First-principles data

Crystal; Space group; Method; Result
Mo2RuB2; P4/mbm, no. 127; r2SCAN; "mass per unit volume 9.50 g/cc; cohesive energy Ec 6.31 eV atom⁻¹; DOS(EF) 0.574 per eV per atom"
LiSn2As2; R-3m, no. 166; phonons alone in r²SCAN, at 300 K; r2SCAN electron mean free path at room temperature 3.5 nm